First-principles data

Calculations on Ni5Al (C2/m) with DFT (r2SCAN) yield a theoretical band gap of 0.00 eV.
Calculations on C30H44S4 (P-1) with hybrid DFT (HSE06) yield a theoretical band gap of 3.54 eV.
Calculations on Np3AmO8 (R-3m) with DFT (r2SCAN) yield a theoretical band gap of 0.00 eV.
Calculations on V3O5F (Amm2) with hybrid DFT (HSE06) yield a theoretical band gap of 1.68 eV.
Calculations on LiRhI4 (C2/m) with hybrid DFT (HSE06) yield a theoretical band gap of 1.34 eV.
Calculations on CsNaTcBr6 (P-31c) with hybrid DFT (HSE06) yield a theoretical band gap of 3.00 eV.
Calculations on Pa8TiS17 (C2/m) with DFT (r2SCAN) yield a theoretical band gap of 0.00 eV.
Calculations on Ho3Rh9Sn3Si2 (P-62m) with DFT (r2SCAN) (remark: 4f levels left out) yield a theoretical band gap of 0.00 eV.
Calculations on C13H13N5O6 (P-1) with r2SCAN+rVV10 yield a theoretical band gap of 2.34 eV.
Calculations on CaLaON (Pbcm) with hybrid DFT (HSE06) yield a theoretical band gap of 1.97 eV.
Calculations on NaHoS2 (R-3m) with hybrid DFT (HSE06) (remark: 4f levels left out) yield a theoretical band gap of 3.22 eV.
With hybrid DFT (HSE06), we obtain for VS2Br2 (C2/m) a theoretical band gap of 2.56 eV.
Calculations on Na2PdF4 (P2_1/c) with GW (G0W0@r2SCAN) yield a theoretical band gap of 5.39 eV.
Calculations on Cr2Ti6O15 (P-1) with hybrid DFT (HSE06) yield a theoretical band gap of 2.79 eV.
With DFT (r2SCAN), we obtain for Ti4InC2 (R-3m) a theoretical band gap of 0.00 eV.
Calculations on Rb3Ca2UTe6 (C2/m) with hybrid DFT (HSE06) yield a theoretical band gap of 1.59 eV.
Calculations on manganese(III) arsenate (MnAsO4) (Cc) with r2SCAN+U yield a theoretical band gap of 1.48 eV.
With hybrid DFT (HSE06), we obtain for delta-strontium metasilicate a theoretical band gap of 6.19 eV.
With hybrid DFT (HSE06), we obtain for C11H15N3O3S (P-1) a theoretical band gap of 4.06 eV.
Calculations on Ag6TcBr12 (R-3) with r2SCAN+rVV10 yield a theoretical band gap of 0.00 eV.
Calculations on ordered Cs0.8Rb0.2Br (Immm) with hybrid DFT (HSE06) yield a theoretical band gap of 5.53 eV.
Calculations on C3H6O2 (Pnma) with hybrid DFT (HSE06) yield a theoretical band gap of 5.65 eV.
Calculations on BiTaW2O10 (Amm2) with hybrid DFT (HSE06) yield a theoretical band gap of 1.84 eV.
Calculations on BiCdS2Br (C2/m) with GW (G0W0@r2SCAN) yield a theoretical band gap of 2.72 eV.
With hybrid DFT (HSE06), we obtain for Na2CeSbS4 (P2/m) a theoretical band gap of 1.95 eV.
With hybrid DFT (HSE06), we obtain for RbTlNpBr6 (P-31c) a theoretical band gap of 2.57 eV.
Calculations on Ba5SiSb2 (Pnma) with hybrid DFT (HSE06) yield a theoretical band gap of 0.92 eV.
With hybrid DFT (HSE06), we obtain for Pd2Pt (P-3m1) a theoretical band gap of 0.00 eV.
Calculations on KNdPdO3 (C2/m) with GW (G0W0@r2SCAN) (remark: 4f levels left out) yield a theoretical band gap of 2.32 eV.
With hybrid DFT (HSE06), we obtain for KMnInBr4 (P21/m) a theoretical band gap of 4.00 eV.
Calculations on HfZr2C2 (C2/c) with DFT (r2SCAN) yield a theoretical band gap of 0.00 eV.
Calculations on AlPuF6 (Fm-3m) with hybrid DFT (HSE06) yield a theoretical band gap of 4.03 eV.